Calculated properties

Q: What does r²SCAN give for the N-vacancy pair (N_{P}–v_{P}) in ZB InP (charge +1, atom: P with 4 In at 2.54 to 2.60 Å, 4.1 Å from the defect)?
A: The P Bader charge q (ground state) is -0.82 e and the Δq_Bader(P) relative to the pristine bulk is 0.00 e.